Simulation summary

[DFT (r2SCAN)] Au2PtAl (P4mm): DOS(E_F) = 0.28 per eV per atom
[r²SCAN+U] Rb3NpF7 (Cm): average QTAIM charge of Rb = 0.91 e, average QTAIM charge of Np = 2.81 e, average QTAIM charge of F = -0.79 e
[r²SCAN+rVV10] HgC4N2H4Br2 (C2/m): occupation n_1s per H atom = 0.6, H 1s-band center vs. VBM (occupied states) = -6.23 eV, occupation n_4p per Br atom = 5.6, Br 4p-band center vs. VBM (occupied states) = -1.46 eV
[DFT (r2SCAN)] Ca3Au4In2 (C2/m): shortest Au–In bond length = 2.73 Å, shortest Ca–Au bond length = 3.06 Å
[DFT (r2SCAN)] SrPt3P (P4/nmm): ⟨V_Bader⟩(Sr) = 16.1 Å^3, ⟨V_Bader⟩(Pt) = 20.7 Å^3, ⟨V_Bader⟩(P) = 13.9 Å^3
[DFT (r2SCAN)] BaNiGe (C2/m): real dielectric function ε_1(633 nm) = 0.22, absorptive part ε_2 of the complex permittivity for 633 nm light = 11
[DFT (r2SCAN)] Ba8Si (I4/mmm): C11 = 8.6 GPa, C12 = 6.8 GPa, C13 = 7.8 GPa, C33 = 24.5 GPa, C44 = 9.3 GPa, C66 = 3.8 GPa
[r²SCAN+U+rVV10] KBiVCl6 (P-31c): ⟨V_Bader⟩(K) = 21.5 Å^3, ⟨V_Bader⟩(Bi) = 20.4 Å^3, ⟨V_Bader⟩(V) = 11.5 Å^3, ⟨V_Bader⟩(Cl) = 33.7 Å^3
[DFT (r2SCAN)] MnNi6Ir (P4/mmm): 3d-projected local density of states at the Fermi level per eV per manganese atom = 0.20, 3d-projected local density of states at the Fermi level per eV per nickel atom = 0.91, 5d-projected local density of states at the Fermi level per eV per iridium atom = 1.26
[DFT (r2SCAN)] LaZrTaIr2 (I-4m2): C11 = 236 GPa, C12 = 115 GPa, C13 = 112 GPa, C33 = 196 GPa, C44 = 33.7 GPa, C66 = 68.3 GPa
[r²SCAN+rVV10 shifted to the HSE06 gap] CsInNbCl6 (C2/c): b-axis refractive index at 589 nm = 1.86, index of refraction at 589 nm almost perpendicular to the ab-plane = 1.87, refractive index n at 10° from [100] (λ = 589 nm) = 2.06
[DFT (r2SCAN)] Sc2CuAl8 (P4/mmm): ⟨V_Bader⟩(Sc) = 11.5 Å^3, ⟨V_Bader⟩(Cu) = 26.5 Å^3, ⟨V_Bader⟩(Al) = 16.8 Å^3
[DFT (r2SCAN)] Ba2SrSn2 (P4/mbm): ρλ figure of merit along the worst transport axis = 73.1 ×10⁻¹⁶ Ω m², transport spin polarization = 20 %
[r²SCAN+rVV10] AcUHfS6 (P-31c): average QTAIM charge of Ac = 2.19 e, average QTAIM charge of U = 2.20 e, average QTAIM charge of Hf = 2.27 e, average QTAIM charge of S = -1.11 e
[r²SCAN+rVV10] C16H15N3 (P-1): bulk modulus divided by modulus of rigidity = 2.86, P-wave velocity V_P = 3.52 km/s, shear wave velocity = 1.72 km/s, average elastic wave velocity v_m = 1.93 km/s, Debye temp. = 279 K, amorphous limit of the lattice thermal conductivity = 0.91 W m-1 K-1
[DFT (r2SCAN)] Ca3RhN3 (P63/m): DOS(E_F) = 0.53 per eV per atom